Calculated properties

ScAg<sub>4</sub> (I4/m) / r2SCAN meta-GGA / ⟨ε<sub>2</sub>^inter⟩ (800–2500 nm): 24
NbPd<sub>6</sub>Ga (P4/mmm) / r2SCAN meta-GGA / ⟨ε<sub>2</sub>^inter⟩ (800–2500 nm): 42
YRh<sub>4</sub>Ga<sub>2</sub>Al (R-3m) / r2SCAN meta-GGA / ⟨ε<sub>2</sub>^inter⟩ (800–2500 nm): 26
Sc<sub>4</sub>AgZn<sub>2</sub>Ga (R-3m) / r2SCAN meta-GGA / ⟨ε<sub>2</sub>^inter⟩ (800–2500 nm): 15
Hg₂USe₂ (C2/m, monoclinic) / r²SCAN+rVV10 / ⟨ε<sub>2</sub>^inter⟩ (800–2500 nm): 5.6
YZrAs (I4/mmm) / r2SCAN meta-GGA / ⟨ε<sub>2</sub>^inter⟩ (800–2500 nm): 29
SrPdH3 (Pm-3m) / r2SCAN meta-GGA / ⟨ε<sub>2</sub>^inter⟩ (800–2500 nm): 7.1
YPdAs (P6<sub>3</sub>/mmc) / r2SCAN meta-GGA / ⟨ε<sub>2</sub>^inter⟩ (800–2500 nm): 12
Au6ZnGa2 (C2/m) / r2SCAN meta-GGA / ⟨ε<sub>2</sub>^inter⟩ (800–2500 nm): 59
ScZr2Sn2 (P4/mbm) / r2SCAN meta-GGA / ⟨ε<sub>2</sub>^inter⟩ (800–2500 nm): 32
zircon-type EuCrO<sub>4</sub> / r2SCAN meta-GGA / ⟨ε<sub>2</sub>^inter⟩ (800–2500 nm): 3.9
KCu<sub>6</sub>P<sub>2</sub> (P4/mmm) / r2SCAN meta-GGA / ⟨ε<sub>2</sub>^inter⟩ (800–2500 nm): 6.7
La<sub>2</sub>Zn<sub>3</sub>Ga<sub>4</sub>Al (P-4m2) / r2SCAN meta-GGA / ⟨ε<sub>2</sub>^inter⟩ (800–2500 nm): 36
EuIr<sub>2</sub>Si<sub>2</sub> (I4/mmm) / r2SCAN meta-GGA / ⟨ε<sub>2</sub>^inter⟩ (800–2500 nm): 30
La<sub>3</sub>Ni<sub>2</sub>Ir<sub>7</sub> (R-3m) / r2SCAN meta-GGA / ⟨ε<sub>2</sub>^inter⟩ (800–2500 nm): 56
Cu<sub>2</sub>As<sub>2</sub>Se<sub>5</sub> (C2/m) / r²SCAN+rVV10 / ⟨ε<sub>2</sub>^inter⟩ (800–2500 nm): 8.8
Rh<sub>6</sub>Zn<sub>5</sub>Sb (Immm) / r2SCAN meta-GGA / ⟨ε<sub>2</sub>^inter⟩ (800–2500 nm): 19
Sc<sub>2</sub>Zn<sub>16</sub>Ga (R3m) / r2SCAN meta-GGA / ⟨ε<sub>2</sub>^inter⟩ (800–2500 nm): 49
ZrNiZn11 (C2/m) / r2SCAN meta-GGA / ⟨ε<sub>2</sub>^inter⟩ (800–2500 nm): 43
LaRuSn (Pnma) / r2SCAN meta-GGA / ⟨ε<sub>2</sub>^inter⟩ (800–2500 nm): 26
Y6BiAs3Se2 (C2/m) / r²SCAN+rVV10 / ⟨ε<sub>2</sub>^inter⟩ (800–2500 nm): 2.3
Li2Mn2As2H (I4/mmm) / r2SCAN meta-GGA / ⟨ε<sub>2</sub>^inter⟩ (800–2500 nm): 10
Ti2Ni3Al (Cmmm) / r2SCAN meta-GGA / ⟨ε<sub>2</sub>^inter⟩ (800–2500 nm): 32
Sc<sub>3</sub>Co<sub>2</sub>Ni (P4/mmm) / r2SCAN meta-GGA / ⟨ε<sub>2</sub>^inter⟩ (800–2500 nm): 18